Calculated properties

At the rev-vdW-DF2//r2SCAN+rVV10 level, the reaction O-H* + Hf(MeCp)2Me(OMe) → O-Hf(MeCp)2(OMe)* + CH4 (Hf(MeCp)2Me(OMe) = methoxo(methyl)bis(methylcyclopentadienyl)hafnium) at a full inhibitor layer of ethanol (bound by EtOH + OH* → C2H5O* + H2O; 5.9 per nm²) on amorphous HfO2 with 6.7 OH per nm² (1.19 nm² cell) (remark: not checked against measurements; a higher saddle may lie on the way; a surface atom is drawn up, over an unknown barrier; an unconfirmed saddle; one patch of a glass that a learned potential made) shows an apparent activation energy relative to the separated reactants of 2.57 eV, an activation barrier from the adsorbed state of 3.28 eV and a change in transition-state energy due to the inhibitor (inhibited − uninhibited, most favorable site on each) of 2.97 eV.